formula  symmetry  system  method  result
CoNi2Al2  -  film, in (001) orientation,, thickness: approx. 7 Å, indexing: ordered cell, substitution: Ag for outermost Ni  PBEsol  average DOS within approximately ±0.2 eV of the Fermi level 0.365 states/eV per atom; near-E_F spin polarization 34.11 %; highest spin moment of any atom 0.342 μB
Hf4Pd  I4/mmm  (110) surface, 9.0 Å film  r²SCAN  average DOS within approximately ±0.2 eV of the Fermi level 0.898 states/eV per atom